Calculated properties

Calculations on the reaction HCOOH* → HCOO* + H* on Mo(321) precovered with 2.4 (Cp) per nm² (1.67 nm² cell) with harmonic transition-state theory on optB88-vdW//rev-vdW-DF2 (remark: the same calculation in rev-vdW-DF2 missed its lab check on clean surfaces' barriers; the layer has a lower arrangement that the search missed) yield a log10 k_fwd (s⁻¹) at 200 °C of 11.0, a log10 k_fwd (s⁻¹) at 300 °C of 11.4, a log10 k_fwd (s⁻¹) at 400 °C of 11.6 and a log₁₀(k_−1/s⁻¹), reverse step, per site with θ = 1 for each reacting adsorbate, T = 300 °C of -0.8.
With r2SCAN, we obtain for an O atom (bonded to 2 In and 1 Ga; 1.60 Å from the defect) at interstitial H (charge +1; as a hydroxyl; nearest metals In at 2.5 Å, In at 2.6 Å, In at 2.6 Å, In at 2.7 Å and Ga at 2.8 Å) in amorphous In-Ga-Zn oxide (In:Ga:Zn = 4:1:1) (remark: not checked against measurements; a learned potential made the glass; without the cell's charged background, about 0.2 eV higher per unit of positive charge; with the core hole its sign may differ) an O 1s BE shift (initial state only) vs. mean O BE of the defect-free film of -0.01 eV and an initial-state O 1s core-level binding energy shift relative to the same atom in the defect-free structure of 0.31 eV.
Calculations on dissociative ionization of gaseous HfF4(AsH3) to HfF4⁺ + AsH3 + 2e⁻ by electron impact with CCSD(T)//ωB97X-D3(BJ) (remark: not checked against measurements) yield a thermochemical onset at 0 K of 14.64 eV.
With PBEsol on rescaled r2SCAN geometries, we obtain for decohesion between adjacent (100) planes in cubic beryllium telluride (F-43m, #216) (split across an interplanar gap of 1.42 Å, exposing beryllium on one face and tellurium on the opposite face) (remark: not checked against measurements; the clean faces are a reconstruction, which may need heat to form; may depend on the slab's thickness) an ideal work of separation to form two surfaces relaxed with (1×1) periodicity of 3.05 J/m².
With r2SCAN+rVV10//rev-vdW-DF2, we obtain for the reaction Ru(hfac)2(CO)2* → Ru(hfac)2(CO)* + CO* on Ru(0001) precovered with 3.8 NH per nm² (1.59 nm² cell, hfac: hexafluoroacetylacetonate) (remark: the same calculation in rev-vdW-DF2 missed its lab check on clean surfaces' barriers; the top lies below the separated reactants or products) an energy barrier for the surface reaction from the adsorbed initial state of -0.01 eV and a ΔEa,app (covered − clean), with gas-phase reference states of 0.30 eV.
Calculations on subsurface H_i beneath Si/Ti-terminated Ti5Si3(0001) (H: 2.1 at./nm², strongest-binding site 2.15–4.3 Å deep) with RPBE on rescaled rev-vdW-DF2 geometries (remark: the same calculation in rev-vdW-DF2 missed its lab check on pure metals) yield an absorption energy of H relative to ½ H2(g) (negative = exothermic) of -0.36 eV and an energy relative to the H adatom of 0.82 eV.
With r2SCAN+rVV10, we obtain for the band of the skeletal bend at Mo bonded to Cl and four O (mixed with the skeletal bend at Ga bonded to Cl and three O; one mode per cell) at the reacting site after the step MoO2Cl2 → MoO2Cl* + Cl* on bare (010)-oriented β-Ga2O3 surface (cell area 1.4 nm²) (remark: other bonds also changed, which the equation doesn't show; the product may have lower forms; less sure, as it couples to atoms that were held) a relative weight of the specified vibration in the band of 21 %.
With harmonic transition-state theory on RPBE//rev-vdW-DF2, we obtain for the elementary step Al(CH3)2Cl* → Al(CH3)2* + Cl* on the Al/Sc-terminated Al3Sc(111) surface precovered by 2.5 acac nm⁻² (2.03 nm² cell, acac: acetylacetonate) (remark: the barrier may be too high, as the path starts above the reactants' lowest state; may be too fast, as any rise to the separated fragments isn't counted) a log10 k_fwd (s⁻¹) at 200 °C of 10.1, a log10 k_fwd (s⁻¹) at 300 °C of 10.5, a log10 k_fwd (s⁻¹) at 400 °C of 10.8 and a log10(sr) at 300 °C, with sr the reactive sticking coefficient without blocking by the layer of -1.0.
With binary-encounter-Bethe (BEB) theory on G0W0 levels//ωB97X-D3(BJ), we obtain for gaseous MnMe(CO)2 (name: dicarbonyl(methyl)manganese) (remark: not checked against measurements) a total electron-impact ionization cross section at 8 eV of 0.143 Å², a total electron-impact ionization cross section at 10 eV of 0.578 Å², a total electron-impact ionization cross section at 12 eV of 1.19 Å², a total electron-impact ionization cross section at 15 eV of 2.40 Å², a total electron-impact ionization cross section at 20 eV of 4.93 Å² and a total electron-impact ionization cross section at 30 eV of 9.04 Å².
With ωB97M-V//ωB97X-D3(BJ), we obtain for the gas-phase formation of Ti(PH2)Cl3 and HCl from TiCl4 and PH3 by protonolysis (remark: this method missed its lab check on transition metals' reaction enthalpies) a molar reaction enthalpy ΔrH at T = 298 K of 112.9 kJ/mol, a reaction free energy ΔG at 100 °C and 1 bar of 105.6 kJ/mol, a reaction free energy ΔG at 200 °C and 1 bar of 103.5 kJ/mol, a reaction free energy ΔG at 300 °C and 1 bar of 101.3 kJ/mol and a reaction free energy ΔG at 400 °C and 1 bar of 98.9 kJ/mol.
Calculations on the aqueous [CeF4(H2O)3]⁻ ion (distorted capped trigonal prismatic, doublet) with ωB97M-V/SMD//B3LYP-D4 with no outer waters yield a lowest Wiberg index of any cerium–fluorine bond of 0.53, a maximum Ce–F Wiberg bond index of 0.64, a WBI_min(Ce–OH2) of 0.14 and a Ce–H₂O Wiberg bond order (highest value) of 0.19.
With HSE06, we obtain for substitutional zirconium on the lanthanum site neighboring an oxygen-site vacancy in A-type lanthanum oxide (charge -2, spin 3/2, on the O site with 4 La at a mean 2.39 Å, about C3v symmetry, nucleus: Zr with 3 O at 2.06 Å, part of the defect, 3.42 Å from the atom with the most spin) (remark: not checked against measurements) a ⁹¹Zr quadrupole coupling constant CQ of -88.4 MHz and a η_EFG of 0.00.
With HSE06-D3(BJ)//r2SCAN+rVV10, we obtain for the reaction Si-H* + Fe(iPr-amd)2 → Si-Fe(iPr-amd)* + HiPr-amd (ligand exchange on a hydrogen-ended surface; iPr-amd = N,N'-diisopropylacetamidinato) on Si(100)-(2×1):H, one H per surface dimer atom (1.18 nm² surface cell) (remark: not checked against measurements) an energetic span δE, max(Ej − Ei) with state j after state i, desorption included of 1.59 eV.
Calculations on an O atom (bonded to 2 In and 1 Zn; 3.39 Å from the defect) at an O vacancy (charge 0; the missing O was bonded to 2 In, 1 Ga and 1 Zn; nearest metals In at 1.4 Å, Ga at 1.7 Å, In at 2.5 Å, Zn at 2.6 Å and In at 3.5 Å) in In-Ga-Zn oxide (amorphous, 10:1:1 metal atomic ratio) with r2SCAN (remark: not checked against measurements; a learned potential made the glass; with the core hole its sign may differ) yield an O 1s BE shift (initial state only) vs. mean O BE of the defect-free film of -0.38 eV and an initial-state O 1s core-level binding energy shift relative to the same atom in the defect-free structure of 0.11 eV.
With r2SCAN+rVV10, we obtain for P42/nmc tetragonal HfO2:(Y,H), Y on 3.12% of cation sites, H on 1.56% of anion sites (no applied stress, one SQS realization with cell contents Hf31YO63H) an effective coordination number of H of 2.6 and a mean bond distance of H to its bonded neighbours of 2.121 angstrom.
Calculations on substitutional cadmium on the silicon site in β-silicon nitride (charge -1, spin 1/2, about Cs symmetry, nucleus: Si with 4 N at 1.64 to 1.77 Å, 3.61 Å from the atom with the most spin, mean of 2 alike) with HSE06 (remark: the isotropic part lacks core polarization) yield an isotropic part of the ²⁹Si hyperfine tensor of 3.21 MHz and an anisotropic ²⁹Si hyperfine constant b (A∥ = a + 2b) of -0.34 MHz.